Simulation summary

Pd5 Ti3 (P4/mmm, No. 123) / DFT (r2SCAN) / modulus of rigidity: 49 GPa / modulus of elasticity in tension: 133 GPa
Cs1 F5 Ni1 Pd1 (Imma, No. 74) / r2SCAN+rVV10 / modulus of rigidity: 17 GPa / modulus of elasticity in tension: 45 GPa
Cl2 Ni1 (Fd-3m, No. 227) / r2SCAN+U / modulus of rigidity: 22.4 GPa / modulus of elasticity in tension: 55.8 GPa
Pd1 Pt1 Si1 (P-62m, No. 189) / DFT (PBE) / modulus of rigidity: 49.7 GPa / modulus of elasticity in tension: 137 GPa
Al1 F6 K1 Mg1 (F-43m, No. 216) / DFT (r2SCAN) / modulus of rigidity: 58 GPa / modulus of elasticity in tension: 144 GPa
Al4 Sc1 V2 (I4/mmm, No. 139) / DFT (r2SCAN) / modulus of rigidity: 92 GPa / modulus of elasticity in tension: 222 GPa
Li2EuBe2Ge2 (P63/mmc) / r2SCAN+rVV10 / modulus of rigidity: 52.6 GPa / modulus of elasticity in tension: 120 GPa
B2 AuZn (Pm-3m) / DFT (r2SCAN) / modulus of rigidity: 23 GPa / modulus of elasticity in tension: 64 GPa
TiNb (Cmmm) / DFT (PBE) / modulus of rigidity: 35 GPa / modulus of elasticity in tension: 96 GPa; vs measured: Ti0.5Nb0.5 (alloy, β, Im-3m): Young's modulus 85 GPa (polycrystal, annealed 800 °C, water quenched)
Cs2LiCo(CN)6 (Fm-3m), no spin / r2SCAN+rVV10 / modulus of rigidity: 9.5 GPa / modulus of elasticity in tension: 26 GPa
L11 PtCu (R-3m, No. 166) / DFT (r2SCAN) / modulus of rigidity: 82 GPa / modulus of elasticity in tension: 218 GPa
RhPb2 (I4/mcm) / DFT (r2SCAN) / modulus of rigidity: 34 GPa / modulus of elasticity in tension: 90 GPa
ZnIn4P4S (R3m) / r2SCAN+rVV10 / modulus of rigidity: 33 GPa / modulus of elasticity in tension: 85 GPa
Si4 Ti5 W1 (P4/mnc, No. 128), non-spin-polarized / DFT (r2SCAN) / modulus of rigidity: 117 GPa / modulus of elasticity in tension: 286 GPa
ZrCoGa (P-62m) / DFT (PBE) / modulus of rigidity: 62 GPa / modulus of elasticity in tension: 164 GPa
moganite (SiO2) (C2/c, No. 15) / DFT (r2SCAN) / modulus of rigidity: 29.3 GPa / modulus of elasticity in tension: 64 GPa; vs measured: SiO2 (amorphous): Young's modulus 70 GPa (bulk); SiO2 (amorphous, fused quartz): shear modulus 31.2 GPa (298 K)